First-principles data

PBE0-D3(BJ)//ωB97X-D3(BJ) gives the gas-phase dissociative electron attachment e⁻ + RuF → Ru + F⁻ (remark: not checked against measurements; includes a large, rough spin-orbit shift; an atom's spin-orbit lowering may be too small) a thermochemical threshold at 0 K of 0.98 eV.
r²SCAN-D4/SMD//B3LYP-D4 with 12 explicit outer waters gives the dissociation of [In(SO₄)(H₂O)₅]⁺ into [In(SO₄)(OH)(H₂O)₄] and H⁺ in aqueous solution (ligand, in any protonation state: sulfate) (remark: the same calculation in ωB97M-V/SMD missed its lab check; the method's mean absolute error on like measurements is 2.6 log units) a pKa (25 °C) of 4.1.
r²SCAN+rVV10 predicts that a shorted BaTiO₃-based FeCAP (P4mm phase, (001) orientation) with Cr(001) electrodes (16 cation planes thick, ending in TiO2 below and BaO above, bcc Cr strained to fit the film, single domain, polarized away from the top interface) (remark: not checked against measurements) has an average out-of-plane polar cation–anion displacement in the bulk of 0.14 Å.
PBE0-D3(BJ)//ωB97X-D3(BJ) gives the gas-phase dissociative electron attachment e⁻ + GaMe(vinyl) → Ga(vinyl) + CH3⁻ (remark: not checked against measurements) a thermochemical threshold at 0 K of 1.50 eV.
HSE06 on r²SCAN geometries predicts that an O atom (bonded to 2 Ga and 2 Zn; 2.86 Å from the defect) at an O vacancy holding one H (charge +1; as H on metal; the missing O was bonded to 1 Ga and 2 Zn; nearest metals Ga at 1.9 Å, Zn at 2.0 Å, Zn at 2.8 Å, Zn at 3.0 Å and Zn at 3.3 Å) in amorphous 2:1:1 indium-gallium-zinc oxide (remark: such values missed their lab check; a learned potential made the glass; the sign means little, as η is near 1) has a ¹⁷O C_Q of 2.37 MHz.
hybrid DFT (HSE06) predicts that Ca/Si co-substituted wurtzite Al₀.₆₇Sc₀.₃₃N with cation-site fractions of 2.08% Ca and 2.08% Si (no applied stress, one SQS realization with cell contents Al₃₀Sc₁₆SiCaN₄₈, uniformly poled (one domain)) (remark: the same calculation in r2SCAN+rVV10 missed its lab check) has a piezoelectric coefficient d33 of 22.7 pm/V, a piezoelectric coefficient d31 of -8.1 pm/V, a piezoelectric coefficient d15 of -2.5 pm/V and an effective thin-film piezoelectric constant d33,f, clamped in plane, along c of 12.22 pm/V.
ωB97X-D3(BJ) predicts that gaseous SnMe(NH2)⁻ (doublet, anion of: amido(methyl)tin) has a Hirshfeld charge of the tin atom of -0.32 e, a Hirshfeld charge on the CH₃ ligand of -0.33 e, a stockholder (Hirshfeld) charge on the amido ligand of -0.35 e, an integrated spin density on the Sn atom (Hirshfeld partitioning) of 0.86, a Hirshfeld spin population on CH₃ of 0.07 and a Hirshfeld spin density on the amido ligand of 0.07.
HSE06-D3(BJ)//r²SCAN+rVV10 gives an inhibitor layer of aniline (bound by aniline + OH* → C6H6N* + H2O) on a-MoO₃ with 4.1 OH/nm² (Mo native oxide model) (supercell area of 1.46 nm²) (remark: r2SCAN+rVV10 missed its lab check on layers' densities and losses; one patch of a glass that a learned potential made; this layer may not form) a saturation density of molecules, until sites are exhausted or further molecules bind over 0.5 eV more weakly than the first of 2.7 molecules per nm².